Within RPBE//rev-vdW-DF2, NHNH on Ru(10-11) (remark: the same calculation in rev-vdW-DF2 missed its lab check on binding energies) is found to have a free energy of adsorption with harmonic vibrational contributions at 200 °C and 10 Pa of -1.04 eV, a free energy of adsorption with harmonic vibrational contributions at 300 °C and 10 Pa of -0.77 eV and a free energy of adsorption with harmonic vibrational contributions at 400 °C and 10 Pa of -0.51 eV.
Within r2SCAN+rVV10//rev-vdW-DF2, HMe-amd adsorbed on Al/Rh-terminated RhAl(110) (HMe-amd: N,N'-dimethylacetamidine) (remark: the same calculation in rev-vdW-DF2 missed its lab check on binding energies) is found to have a free energy of adsorption with harmonic vibrational contributions at 200 °C and 10 Pa of 0.01 eV, a free energy of adsorption with harmonic vibrational contributions at 300 °C and 10 Pa of 0.33 eV and a free energy of adsorption with harmonic vibrational contributions at 400 °C and 10 Pa of 0.65 eV.